Simulation summary

* Nb₃Y₁₁O₂₄ (space group P1), hole transport: r2SCAN + SOC (remark: The holes are so heavy that they may hop rather than move in bands, which the calculation assumes) Seebeck coefficient at 300 K (doping 1e+18 per cm³) 742 μV/K, Seebeck coefficient at 300 K (doping 1e+19 per cm³) 543 μV/K, Seebeck coefficient at 300 K (doping 1e+20 per cm³) 345 μV/K, Seebeck coefficient at 300 K (doping 1e+21 per cm³) 143 μV/K
* PbC₁₂N₄H₁₀Cl₂ (space group P1̄), hole transport: HSE06 + SOC Seebeck coefficient at 300 K (doping 1e+18 per cm³) 691 μV/K, Seebeck coefficient at 300 K (doping 1e+19 per cm³) 493 μV/K, Seebeck coefficient at 300 K (doping 1e+20 per cm³) 295 μV/K, Seebeck coefficient at 300 K (doping 1e+21 per cm³) 99 μV/K
* monoclinic WO3 (space group P21/c), electrons: r2SCAN + SOC Seebeck coefficient at 300 K (doping 1e+18 per cm³) -511 μV/K, Seebeck coefficient at 300 K (doping 1e+19 per cm³) -319 μV/K, Seebeck coefficient at 300 K (doping 1e+20 per cm³) -151 μV/K, Seebeck coefficient at 300 K (doping 1e+21 per cm³) -26 μV/K
* In₂SeS₂ (space group I4₁md), n-type carriers: HSE06 + SOC Seebeck coefficient at 300 K (doping 1e+18 per cm³) -330 μV/K, Seebeck coefficient at 300 K (doping 1e+19 per cm³) -149 μV/K, Seebeck coefficient at 300 K (doping 1e+20 per cm³) -41 μV/K